Simulation summary

[DFT (PBEsol)] InGa2AsSb2 (space group Cm), (010) surface, 8.6 Å film: ionization potential = 4.67 eV
[DFT (PBEsol)] CaZrV2O8(100) (space group No. 119), 3.5 Å film: ionization potential = 7.13 eV
[r2SCAN+D3(BJ)-ATM] ordered W0.5Mo0.5S1.5Se0.5 (space group No. 26), two-dimensional (2D) nanosheet, 2 layers (remark: doubtful): ionization potential = 5.85 eV
[r2SCAN meta-GGA] CsAc2F7(100) (space group No. 65), 11.6 Å film: ionization potential = 7.84 eV
[r2SCAN+rVV10] ordered Sr0.8Ca0.2S(100) (space group No. 139), 6.3 Å film: ionization potential = 3.93 eV
[r2SCAN+rVV10] HgSe (space group Pnma), sheet, 1 layer: ionization potential = 5.30 eV [measured: HgSe (F-43m): ionisation energy 5.8 eV (photoelectric threshold)]
[DFT-LDA] RbNaMgO2, thin (001)-oriented layer, about 9 Å thick (on the ordered crystal's own axes): ionization potential = 3.72 eV
[DFT-LDA] MgZn2S3(010) (space group No. 44), 17.4 Å film: ionization potential = 6.65 eV
[r2SCAN+D3(BJ)-ATM] KAuS3(001) (space group No. 15), 10.3 Å film: ionization potential = 5.12 eV
[HLE16] Sn2ZnO3 (space group No. 31), two-dimensional (2D) nanosheet, 1 layer: ionization potential = 6.46 eV
[HSE06+D3] TaSe2H (space group R3m), sheet, 2 layers: ionization potential = 6.20 eV
[HISS] BeZn3SeTe3(010) (space group No. 8), 4.1 Å film: ionization potential = 6.59 eV
[HSE06+D3(BJ)] Sb2S3 (space group No. 11), two-dimensional (2D) nanosheet, 3 layers: ionization potential = 5.41 eV
[r2SCAN meta-GGA] TiO2, (001) film, about 7 Å thick, with Ta for the outermost Ti: ionization potential = 3.59 eV
[HISS+SOC] ScTaO4 (space group P2/m), sheet, 3 layers: ionization potential = 9.80 eV
[OFR2] MgSnF6(11-20) (space group No. 148), 13.3 Å film: ionization potential = 9.30 eV
[DFT (PBEsol)] CuHgInTe3(010) (space group No. 8), 11.1 Å film: ionization potential = 4.68 eV
[DFT (PBEsol)] K2NaNbSe4(100) (space group No. 121), 8.0 Å film (remark: doubtful: the cells may differ in a second way, such as a distortion that only some of them made, so their differences needn't come from the stated change): ionization potential = 5.75 eV
[r2SCAN+rVV10] ordered Hg0.2Zn0.8Te(010) (space group No. 44), 10.9 Å film: ionization potential = 5.18 eV
[N12] ScSbSe2Te (space group No. 8), two-dimensional (2D) nanosheet, 2 layers (remark: doubtful): ionization potential = 3.73 eV
[N12] Ac2SiBr2 (space group No. 164), two-dimensional (2D) nanosheet, 1 layer: ionization potential = 4.51 eV
[HSE06@PBE] ordered Si0.5Ge0.5(010) (space group No. 8), 3.9 Å film, hydrogen-capped: ionization potential = 5.39 eV
[HSE06 hybrid DFT] Rb2PtH6(110) (space group No. 225), 8.9 Å film: ionization potential = 6.20 eV
[HSE06 hybrid DFT] CdZnSe2 (space group Pmn21), (100) surface, 8.2 Å film: ionization potential = 6.45 eV